Simulation summary

Crystal  Space group  Method  Result
V<sub>2</sub>Ni<sub>8</sub>As  C2/m, #12  r2SCAN meta-GGA  magnetic moment 0.00 μ_B/atom
SrCaBi<sub>4</sub>  Pm, #6  r2SCAN+rVV10  perceptual lightness L* 78; a* (CIELAB colour) 6; b* 0.00; C*<sub>ab</sub> 6
Pd14CuBi  Amm2  r2SCAN meta-GGA  Pd 4d partial density of states at the Fermi level per eV per Pd atom 1.20; Cu 3d partial density of states at the Fermi level per eV per Cu atom 0.13; Bi 6s partial density of states at the Fermi level per eV per Bi atom 0.095; Bi 6p partial density of states at the Fermi level per eV per Bi atom 0.24
Mn(SO<sub>4</sub>)<sub>2</sub> (manganese(IV) sulfate)  C2/m, #12  r2SCAN+U+rVV10  mass density 3.23 g cm⁻³
CsGdSe2  R-3m  r2SCAN+rVV10  mean atoms-in-molecules (AIM) charge on Cs 0.77 e; mean atoms-in-molecules (AIM) charge on Gd 1.88 e; mean atoms-in-molecules (AIM) charge on Se -1.32 e
GaAlS3  C2/m  r2SCAN+rVV10  theoretical energy band gap 2.25 eV
Tl<sub>2</sub>TiGe<sub>3</sub>O<sub>9</sub>  P6<sub>3</sub>/m, #176  r2SCAN meta-GGA  density of states effective mass for electrons 2.5 m0; effective density of states at the conduction band edge at 300 K 9.7e+19 cm^-3; energy difference between the first and second conduction bands 0.08 eV; valence-band hole effective mass 1.2 m0; hole density-of-states effective mass 2.8 m0; VB effective density of states at 300 K 1.2e+20 cm^-3
La2TiRh3As4  P-4m2  r2SCAN meta-GGA  abs. cross section per particle volume (small sphere in water, 400–700 nm) 16 μm²/μm³; abs. cross section per particle volume (small sphere in water, 700–1350 nm) 5.8 μm²/μm³